First-principles data

MgCdSSe(100) in #31, 4.2 Å slab; HSE06; electron affinity: 3.18 eV